Simulation summary

Formula & Space group & System & Method & Result \\
\hline
Nb3Co4B7(113) & Cmcm, no. 63 & - & PET-MAD & ΔE_ads of undissociated H2O (relaxed and computed with an ML potential) -1.10 eV \\
pyrochlore scandium digermanate & - & - & G0W0 with the Bethe-Salpeter equation (from r²SCAN) & G0W0-BSE energy of the first direct exciton 5.69 eV; computed excitonic binding energy entering the optical bandgap 0.85 eV \\
CsNaTe & P4/nmm, no. 129 & - & r²SCAN+rVV10 & ρ 3.97 g/cm3; energy above the convex hull of competing phases -51 meV atom⁻¹; E_coh 2.71 eV/atom \\
Rb2V3O8 & P4bm & (201) surface & r²SCAN+U & surface energy σ 0.5 J/m2 \\